Computed values

With PBEsol, we obtain for SnSi7 (space group Cm) (+1.6% biaxial strain in the (001) plane, other dimensions held) a strain energy per atom of 6.769 meV atom⁻¹ and a mean in-plane normal stress in the tension-positive convention of 3.038 GPa.